Simulation summary

Q: What does LAK on r2SCAN geometries give for an In atom (bonded to 5 O; 3.95 Å from the defect) at an O vacancy (charge +2; the missing O was bonded to 2 In, 1 Ga and 1 Zn; nearest metals In at 2.0 Å, Zn at 2.3 Å, Ga at 2.3 Å, In at 2.7 Å and In at 3.4 Å) in amorphous In-Ga-Zn-O (In:Ga:Zn = 4:2:3) (remark: such values missed their lab check, which had only other elements; a learned potential made the glass; the structure isn't a minimum in HSE06)?
A: The quadrupole coupling C_Q of ¹¹⁵In is 194 MHz.

Task: estimate the HSE06 on r2SCAN geometries result for an In atom (bonded to 6 O; 3.80 Å from the defect) at an O vacancy holding one H (charge -1; as H on metal; the missing O was bonded to 3 In and 1 Ga; nearest metals Ga at 1.6 Å, In at 1.7 Å, In at 2.3 Å, In at 2.5 Å and Ga at 3.7 Å) in amorphous In-Ga-Zn-O (In:Ga:Zn = 3:2:1) (remark: such values missed their lab check, which had only other elements; a learned potential made the glass; it may ionize in a larger cell; metals trap two of the electrons, and in HSE06 such forms are almost never as stable as charge +1).
Answer: quadrupole coupling C_Q of ¹¹⁵In 130 MHz

Q: What does LAK on r2SCAN geometries give for an In atom (bonded to 5 O; 3.93 Å from the defect) at interstitial H (charge +1; as a hydroxyl; nearest metals In at 2.4 Å, In at 2.4 Å, In at 2.8 Å, In at 2.9 Å and In at 3.3 Å) in In2O3 in the amorphous phase (remark: such values missed their lab check, which had only other elements; a learned potential made the glass)?
A: The quadrupole coupling C_Q of ¹¹⁵In is 209 MHz.

Q: What does r²SCAN give for an In atom (bonded to 5 O and 1 H; to 6 O without the defect; 1.88 Å from the defect) at an O vacancy holding two H (charge 0; as two H on metals; the missing O was bonded to 1 In and 3 Zn; nearest metals Zn at 1.9 Å, In at 2.0 Å, Zn at 2.1 Å, Zn at 2.9 Å and Zn at 3.1 Å) in low-density amorphous InGaZnO4 (4.75 g/cm³) (remark: such values missed their lab check, which had only other elements; a learned potential made the glass)?
A: The quadrupole coupling C_Q of ¹¹⁵In is -148 MHz and the field-gradient asymmetry η is 0.65.

Task: estimate the r²SCAN result for an In atom (with a share of the trapped electrons; neighbours O at 2.15, 2.17, 2.24, 2.24 and 2.62 Å; nearest metal In at 2.76 Å; 2.96 Å from the defect) at interstitial H (charge -1; as a hydroxyl; nearest metals In at 2.5 Å, In at 2.6 Å, In at 2.6 Å, In at 2.7 Å and In at 3.0 Å) in amorphous In-Zn oxide (In:Zn = 5:1) (remark: such values missed their lab check, which had only other elements; a learned potential made the glass; it may ionize in a larger cell; metals trap two of the electrons, and in HSE06 such forms are almost never as stable as charge +1; includes a lasting rearrangement of the glass).
Answer: quadrupole coupling C_Q of ¹¹⁵In 273 MHz and field-gradient asymmetry η 0.49

Q: What does r²SCAN give for an In atom (bonded to 5 O; 3.78 Å from the defect) at an O vacancy (charge 0; the missing O was bonded to 1 In, 1 Ga and 1 Zn; nearest metals In at 1.9 Å, Zn at 2.0 Å, Ga at 2.0 Å, Zn at 3.2 Å and Zn at 3.3 Å) in amorphous In-Ga-Zn-O (In:Ga:Zn = 1:1:4) (remark: such values missed their lab check, which had only other elements; a learned potential made the glass; it may ionize in a larger cell)?
A: The quadrupole coupling C_Q of ¹¹⁵In is 324 MHz and the field-gradient asymmetry η is 0.35.

Task: estimate the r²SCAN result for an In atom (bonded to 5 O; to 6 O without the defect; 2.28 Å from the defect) at an O vacancy holding one H (charge +1; as H on metal; the missing O was bonded to 1 In and 2 Ga; nearest metals Ga at 1.8 Å, In at 2.3 Å, Ga at 2.7 Å, In at 3.6 Å and In at 3.6 Å) in amorphous In-Ga-Zn-O (In:Ga:Zn = 4:1:1) (remark: such values missed their lab check, which had only other elements; a learned potential made the glass).
Answer: quadrupole coupling C_Q of ¹¹⁵In 354 MHz and field-gradient asymmetry η 0.09

Task: estimate the LAK on r2SCAN geometries result for an In atom (bonded to 5 O and 1 H; to 5 O without the defect; 2.05 Å from the defect) at interstitial H (charge -1; as H on metal; nearest metals Zn at 1.7 Å, In at 2.1 Å, Zn at 2.3 Å, Ga at 2.6 Å and In at 3.2 Å) in amorphous In-Ga-Zn oxide (In:Ga:Zn = 1:1:2) (remark: such values missed their lab check, which had only other elements; a learned potential made the glass; usually not the lowest form at this charge).
Answer: quadrupole coupling C_Q of ¹¹⁵In -231 MHz

Q: What does HSE06 on r2SCAN geometries give for an In atom (bonded to 6 O; 2.60 Å from the defect) at interstitial H (charge +1; as a hydroxyl; nearest metals In at 2.6 Å, In at 2.6 Å, Zn at 2.7 Å, Zn at 2.8 Å and Zn at 3.0 Å) in amorphous In-Zn mixed oxide with a molar In-to-Zn ratio of 2:1 (remark: such values missed their lab check, which had only other elements; a learned potential made the glass; includes a lasting rearrangement of the glass)?
A: The quadrupole coupling C_Q of ¹¹⁵In is 245 MHz.

Q: What does r²SCAN give for an In atom (bonded to 6 O at 2.09 to 2.46 Å) in amorphous In-Ga-Zn-O (In:Ga:Zn = 2:1:2) (pristine structure from quench run 2) (remark: such values missed their lab check, which had only other elements; a learned potential made the glass)?
A: The quadrupole coupling C_Q of ¹¹⁵In is 262 MHz and the field-gradient asymmetry η is 0.11.

Q: What does r²SCAN give for an In atom (bonded to 6 O; 3.78 Å from the defect) at an O vacancy holding one H (charge -1; as H on metal; the missing O was bonded to 1 In, 1 Ga and 2 Zn; nearest metals Ga at 1.9 Å, Zn at 2.0 Å, Zn at 2.3 Å, In at 2.9 Å and Zn at 3.5 Å) in amorphous In-Ga-Zn oxide (In:Ga:Zn = 1:3:6) (remark: such values missed their lab check, which had only other elements; a learned potential made the glass; it may ionize in a larger cell; metals trap two of the electrons, and in HSE06 such forms are almost never as stable as charge +1; the sign means little, as η is near 1)?
A: The quadrupole coupling C_Q of ¹¹⁵In is 193 MHz and the field-gradient asymmetry η is 0.96.

Q: What does LAK on r2SCAN geometries give for an In atom (bonded to 5 O; 3.73 Å from the defect) at an O vacancy (charge 0; the missing O was bonded to 2 In and 1 Ga; nearest metals In at 1.6 Å, In at 1.8 Å, Ga at 2.2 Å, Ga at 3.6 Å and Ga at 3.7 Å) in amorphous In-Ga mixed oxide with a molar In-to-Ga ratio of 1:1 (remark: such values missed their lab check, which had only other elements; a learned potential made the glass)?
A: The quadrupole coupling C_Q of ¹¹⁵In is -348 MHz.

Q: What does r²SCAN give for an In atom (bonded to 5 O; 3.88 Å from the defect) at an O vacancy holding one H (charge +1; as H on metal; the missing O was bonded to 1 In, 1 Ga and 1 Zn; nearest metals Ga at 1.7 Å, Zn at 1.9 Å, In at 2.9 Å, Zn at 3.5 Å and Ga at 3.5 Å) in amorphous In-Ga-Zn-O (In:Ga:Zn = 1:2:1) (remark: such values missed their lab check, which had only other elements; a learned potential made the glass; includes a lasting rearrangement of the glass)?
A: The quadrupole coupling C_Q of ¹¹⁵In is 226 MHz and the field-gradient asymmetry η is 0.70.

Task: estimate the LAK on r2SCAN geometries result for an In atom (bonded to 6 O; 3.52 Å from the defect) at interstitial H (charge -1; as H on metal; nearest metals In at 1.9 Å, Zn at 1.9 Å, Zn at 3.0 Å, In at 3.1 Å and In at 3.3 Å) in amorphous In-Ga-Zn-O (In:Ga:Zn = 5:1:6) (remark: such values missed their lab check, which had only other elements; a learned potential made the glass; usually not the lowest form at this charge; the sign means little, as η is near 1).
Answer: quadrupole coupling C_Q of ¹¹⁵In 144 MHz

Q: What does LAK on r2SCAN geometries give for an In atom (bonded to 5 O at 2.03 to 2.28 Å) in amorphous In-Zn oxide (In:Zn = 1:1) (defect-free, quenched sample 1) (remark: such values missed their lab check, which had only other elements; a learned potential made the glass; the sign means little, as η is near 1)?
A: The quadrupole coupling C_Q of ¹¹⁵In is -245 MHz.

Q: What does HSE06 on r2SCAN geometries give for an In atom (bonded to 5 O and 1 H; to 6 O without the defect; 2.05 Å from the defect) at an O vacancy holding one H (charge -1; as H on metal; the missing O was bonded to 4 In; nearest metals In at 1.9 Å, In at 2.4 Å, In at 2.7 Å, In at 2.9 Å and In at 3.5 Å) in amorphous In-Ga-Zn-O (In:Ga:Zn = 2:1:1) (remark: such values missed their lab check, which had only other elements; a learned potential made the glass; it may ionize in a larger cell; metals trap two of the electrons, and in HSE06 such forms are almost never as stable as charge +1)?
A: The quadrupole coupling C_Q of ¹¹⁵In is -277 MHz.

Task: estimate the r²SCAN result for an In atom (bonded to 6 O; 3.87 Å from the defect) at interstitial H (charge -1; as a hydroxyl; nearest metals Ga at 2.4 Å, In at 2.4 Å, Zn at 2.6 Å, In at 2.8 Å and In at 3.1 Å) in amorphous In-Ga-Zn-O (In:Ga:Zn = 10:1:1) (remark: such values missed their lab check, which had only other elements; a learned potential made the glass; metals trap two of the electrons, and in HSE06 such forms are almost never as stable as charge +1; includes a lasting rearrangement of the glass).
Answer: quadrupole coupling C_Q of ¹¹⁵In -156 MHz and field-gradient asymmetry η 0.36

Task: estimate the LAK on r2SCAN geometries result for an In atom (bonded to 5 O; to 6 O without the defect; 2.66 Å from the defect) at an O vacancy (charge +2; the missing O was bonded to 2 In and 2 Zn; nearest metals In at 2.2 Å, Zn at 2.5 Å, Zn at 2.5 Å, In at 2.7 Å and In at 3.2 Å) in amorphous In-Zn oxide (In:Zn = 1:3) (remark: such values missed their lab check, which had only other elements; a learned potential made the glass).
Answer: quadrupole coupling C_Q of ¹¹⁵In -225 MHz

Q: What does HSE06 on r2SCAN geometries give for an In atom (bonded to 5 O; 3.14 Å from the defect) at interstitial H (charge -1; as H on metal; nearest metals In at 1.8 Å, In at 2.0 Å, Ga at 2.8 Å, In at 3.1 Å and Zn at 3.2 Å) in amorphous In-Ga-Zn-O (In:Ga:Zn = 2:2:1) (remark: such values missed their lab check, which had only other elements; a learned potential made the glass; usually not the lowest form at this charge)?
A: The quadrupole coupling C_Q of ¹¹⁵In is 334 MHz.

Task: estimate the r²SCAN result for an In atom (bonded to 5 O; 3.30 Å from the defect) at interstitial H (charge -1; as a hydroxyl; nearest metals Zn at 2.6 Å, Ga at 2.6 Å, Ga at 2.7 Å, In at 3.3 Å and In at 3.3 Å) in amorphous In-Ga-Zn oxide (In:Ga:Zn = 1:3:2) (remark: such values missed their lab check, which had only other elements; a learned potential made the glass; metals trap two of the electrons, and in HSE06 such forms are almost never as stable as charge +1).
Answer: quadrupole coupling C_Q of ¹¹⁵In -201 MHz and field-gradient asymmetry η 0.79

Q: What does LAK on r2SCAN geometries give for an In atom (bonded to 6 O; to 5 O without the defect; 3.92 Å from the defect) at interstitial H (charge -1; as H on metal; nearest metals Ga at 1.5 Å, In at 2.3 Å, In at 2.5 Å, In at 3.3 Å and Ga at 3.4 Å) in amorphous In-Ga mixed oxide with a molar In-to-Ga ratio of 3:1 (remark: such values missed their lab check, which had only other elements; a learned potential made the glass; usually not the lowest form at this charge; includes a lasting rearrangement of the glass)?
A: The quadrupole coupling C_Q of ¹¹⁵In is -289 MHz.